DFT results

1. Fr2TeCl4 [I4/mmm]: r2SCAN + spin-orbit coupling valence spin splitting 0.00 meV, valence spin splitting coefficient α 0.00 eV Å, conduction spin splitting 0.00 meV, conduction spin splitting coefficient α 0.00 eV Å
2. Cl4IrNa [C2/m, No. 12]: r2SCAN + spin-orbit coupling valence spin splitting 0.00 meV, valence spin splitting coefficient α 0.00 eV Å, conduction spin splitting 0.00 meV, conduction spin splitting coefficient α 0.00 eV Å
3. Ag2Ba2F2SeTe [P4mm, No. 99]: r2SCAN + spin-orbit coupling valence spin splitting 0.00 meV, valence spin splitting coefficient α 0.07 eV Å, conduction spin splitting 0.00 meV
4. LaO8RbS2 [P2/c, No. 13]: r2SCAN + spin-orbit coupling valence spin splitting 0.00 meV, valence spin splitting coefficient α 0.00 eV Å, conduction spin splitting 0.00 meV, conduction spin splitting coefficient α 0.00 eV Å
5. F8Hg2Si [C2/m, No. 12]: r2SCAN + spin-orbit coupling valence spin splitting 0.00 meV, valence spin splitting coefficient α 0.00 eV Å, conduction spin splitting 0.00 meV, conduction spin splitting coefficient α 0.00 eV Å
6. F4K2OTe [Cmcm, No. 63]: r2SCAN + spin-orbit coupling valence spin splitting 0.00 meV, valence spin splitting coefficient α 0.00 eV Å, conduction spin splitting 0.00 meV, conduction spin splitting coefficient α 0.00 eV Å
7. O2S3Sb2Sr2 [C2/m, No. 12]: r2SCAN + spin-orbit coupling valence spin splitting 0.00 meV, valence spin splitting coefficient α 0.00 eV Å, conduction spin splitting 0.00 meV, conduction spin splitting coefficient α 0.00 eV Å
8. Br6TiTl2 [Fm-3m, No. 225]: r2SCAN + spin-orbit coupling valence spin splitting 0.00 meV, valence spin splitting coefficient α 0.00 eV Å, conduction split off energy 0.012 eV, conduction spin splitting 0.00 meV, conduction spin splitting coefficient α 0.00 eV Å
9. CuGeLa3S7 [P63, No. 173]: r2SCAN + spin-orbit coupling valence spin splitting 15 meV, conduction spin splitting 0.00 meV
10. Al5As2PSe3 [Pmm2, No. 25]: r2SCAN + spin-orbit coupling valence spin splitting 0.00 meV, conduction spin splitting 0.00 meV
11. CdSn2O2BrCl [Cm]: r2SCAN + spin-orbit coupling valence spin splitting 10 meV, conduction spin splitting 2 meV
12. As2Ba3Na3P [P-62m, No. 189]: r2SCAN + spin-orbit coupling valence spin splitting 0.00 meV, conduction spin splitting 0.00 meV
13. C10H6O4 [Fdd2, No. 43]: r2SCAN + spin-orbit coupling valence spin splitting 0.00 meV, conduction spin splitting 0.00 meV
14. Ba3In2O5Se [P4/mmm, No. 123]: r2SCAN + spin-orbit coupling valence spin splitting 0.00 meV, valence spin splitting coefficient α 0.00 eV Å, conduction spin splitting 0.00 meV, conduction spin splitting coefficient α 0.00 eV Å
15. CLi2O7PTl [P21/m, No. 11]: r2SCAN + spin-orbit coupling valence spin splitting 0.00 meV, valence spin splitting coefficient α 0.00 eV Å, conduction spin splitting 0.00 meV, conduction spin splitting coefficient α 0.00 eV Å
16. C10H8Br2CdCl2N2 [P21/c, No. 14]: r2SCAN + spin-orbit coupling valence spin splitting 0.00 meV, valence spin splitting coefficient α 0.00 eV Å, conduction spin splitting 0.00 meV, conduction spin splitting coefficient α 0.00 eV Å
17. Ba2S7Ta2 [C2/m, No. 12]: r2SCAN + spin-orbit coupling valence spin splitting 0.00 meV, valence spin splitting coefficient α 0.00 eV Å, conduction spin splitting 0.00 meV, conduction spin splitting coefficient α 0.00 eV Å
18. O5Sc2Si [I41/amd, No. 141]: r2SCAN + spin-orbit coupling valence spin splitting 0.00 meV, valence spin splitting coefficient α 0.00 eV Å, conduction spin splitting 0.00 meV, conduction spin splitting coefficient α 0.00 eV Å
19. O8P2SnTl2 [P-3, No. 147]: r2SCAN + spin-orbit coupling valence spin splitting 0.00 meV, valence spin splitting coefficient α 0.00 eV Å, conduction spin splitting 0.00 meV, conduction spin splitting coefficient α 0.00 eV Å
20. InGaCl4 [Pnma]: r2SCAN + spin-orbit coupling valence spin splitting 0.00 meV, valence spin splitting coefficient α 0.00 eV Å, conduction spin splitting 0.00 meV, conduction spin splitting coefficient α 0.00 eV Å
21. C8H8O14P2Sn4 [P21/c, No. 14]: r2SCAN + spin-orbit coupling valence spin splitting 0.00 meV, valence spin splitting coefficient α 0.00 eV Å, conduction spin splitting 0.00 meV, conduction spin splitting coefficient α 0.00 eV Å
22. I4Li2Sr [C2/m, No. 12]: r2SCAN + spin-orbit coupling valence spin splitting 0.00 meV, valence spin splitting coefficient α 0.00 eV Å, conduction spin splitting 0.00 meV, conduction spin splitting coefficient α 0.00 eV Å
23. C4H12N10O8 [P-1]: r2SCAN + spin-orbit coupling valence spin splitting 0.00 meV, valence spin splitting coefficient α 0.00 eV Å, conduction spin splitting 0.00 meV, conduction spin splitting coefficient α 0.00 eV Å
24. K3ZnH5 [I4/mcm]: r2SCAN + spin-orbit coupling valence spin splitting 0.00 meV, valence spin splitting coefficient α 0.00 eV Å, conduction spin splitting 0.00 meV, conduction spin splitting coefficient α 0.00 eV Å